formula	space group	system	method	Ge-Pb bond length (most elongated bond of this type) under a shear strain of 38.5% [Å]
Ge	Fd-3m, cubic	ordered alloy with Pb substituting for 1 of 16 Ge atoms, Ge15Pb (F-43m), uncharged cell, pure shear stress on (111) along [11-2], other stresses zero	DFT-r2SCAN	2.793